CaSnTi2O6 (space group Amm2) by PBEsol -> low-frequency dielectric constant 21.7
BN (space group R3m) by r2SCAN -> low-frequency dielectric constant 6.9; vs experiment: BN (phase not stated): static permittivity 7.1 (298 K, from infrared measurement)
Mg2CdZnSe4 (space group P-4m2) by r2SCAN -> low-frequency dielectric constant 8.2
double perovskite Sr2AlTaO6, biaxial ε∥ = +3%, (110) plane by r2SCAN -> low-frequency dielectric constant 33.0; vs experiment: unstrained Sr2AlTaO6 (Fm-3m): static permittivity 12
AgTeO (space group P1) by r2SCAN -> low-frequency dielectric constant 14.0
SrTiCl6 (space group R-3m) by PBEsol -> low-frequency dielectric constant 5.7
Sc2TaNbO8 (space group P2) by r2SCAN -> low-frequency dielectric constant 23.7
RbK2TlBr4 (space group P2/m), +1.2% biaxial strain in the (001) plane by PBEsol -> low-frequency dielectric constant 8.6